Computed values

compound & symmetry & case & theory & surface energy [J/m2] \\
\hline
Ba3In2O16P4 (100) surface & P21/c, #14 & outermost layer O (out of PO), subsurface O, P (out of PO) and O & r2SCAN & 1.03 \\
SrFe2(P2O7)2 & P-1 & (001) surface, ending in half a plane of SrFe over O & r2SCAN+U & 0.98 \\
Ta3Ge & P42/n & (001) surface, ending in Ta (out of TaGe) over Ge (out of TaGe) and Ta & r2SCAN & 2.60 \\
CaIr2Si2 (001) surface & I4/mmm, #139 & outermost layer a half layer of Ca, subsurface Si & r2SCAN & 1.37 \\